hybrid DFT (HSE06) predicts that Mn substituting for Al in AlInP2 in P-4m2 has a shortest Mn–P separation, defect charge 0 of 2.42 Å, a Mn off-site displacement, q = 0 of 0.01 Å, a shortest Mn–P separation, defect charge -1 of 2.46 Å and a Mn off-site displacement, q = -1 of 0.00 Å.